Simulation summary

Calculations on Sc2MgAu (space group P4/mmm, tetragonal) with DFT (r2SCAN) yield a theoretical band gap with SOC of 0.00 eV.
With r2SCAN+rVV10, we obtain for Cs4Hg3Br10 (space group I4/mmm, tetragonal) a theoretical band gap with SOC of 0.00 eV.
With r2SCAN+rVV10, we obtain for Ni5SnTe2 (space group I4/mmm, tetragonal) a theoretical band gap with SOC of 0.00 eV.
With r2SCAN+rVV10, we obtain for La3IrAs (space group Cmcm) a theoretical band gap with SOC of 0.00 eV.
With DFT (r2SCAN), we obtain for Cu5Au6In (space group P2/m, monoclinic) a theoretical band gap with SOC of 0.00 eV.
With DFT (r2SCAN), we obtain for CePtAl (space group Pnma, orthorhombic) a theoretical band gap with SOC of 0.00 eV.
With DFT (r2SCAN), we obtain for CaAuZnAl2 (space group Imm2, orthorhombic) a theoretical band gap with SOC of 0.00 eV.
With DFT (r2SCAN), we obtain for La4RhAu3 (space group Pmm2, orthorhombic) a theoretical band gap with SOC of 0.00 eV.
With DFT (r2SCAN), we obtain for Th5Pb4 (space group P6_3/mcm, hexagonal) a theoretical band gap with SOC of 0.00 eV.
With DFT (r2SCAN), we obtain for TaNb2Ir (space group P42/mmc) a theoretical band gap with SOC of 0.00 eV.
With DFT (r2SCAN), we obtain for Mg2Ag7ZnSb2 (space group Cmmm, orthorhombic) a theoretical band gap with SOC of 0.00 eV.
With hybrid DFT (HSE06), we obtain for LiBa2AuBi2 (space group P-6m2) a theoretical band gap with SOC of 0.11 eV.
With DFT (r2SCAN), we obtain for Cr2FePt9 (space group P4/mmm, tetragonal) a theoretical band gap with SOC of 0.00 eV.
With DFT (r2SCAN), we obtain for UNpN2 (space group R-3m) a theoretical band gap with SOC of 0.00 eV.
Calculations on CuAuSn6 (space group C2/m) with DFT (r2SCAN) yield a theoretical band gap with SOC of 0.00 eV.
Calculations on Cs3Y2US6 (space group C2/m) with r2SCAN+rVV10 yield a theoretical band gap with SOC of 0.00 eV.
Calculations on Y2ZrIr2 (space group Immm) with DFT (r2SCAN) yield a theoretical band gap with SOC of 0.00 eV.
With DFT (r2SCAN), we obtain for V5WMn6 (space group Cmmm, orthorhombic) a theoretical band gap with SOC of 0.00 eV.
Calculations on Ba8IrPt2Au (space group Cmmm, orthorhombic) with DFT (r2SCAN) yield a theoretical band gap with SOC of 0.00 eV.
With DFT (r2SCAN), we obtain for Na4HgF7 (space group Cm) a theoretical band gap with SOC of 0.00 eV.
With DFT (r2SCAN), we obtain for WAlGe (space group I4mm, tetragonal) a theoretical band gap with SOC of 0.00 eV.
Calculations on VFe2Pt9 (space group P4/mmm, tetragonal) with DFT (r2SCAN) yield a theoretical band gap with SOC of 0.00 eV.
Calculations on TaIr2 (space group I41/amd) with DFT (r2SCAN) yield a theoretical band gap with SOC of 0.00 eV.
With r2SCAN+rVV10, we obtain for K2Sc2Sb2S (space group I4/mmm, tetragonal) a theoretical band gap with SOC of 0.00 eV.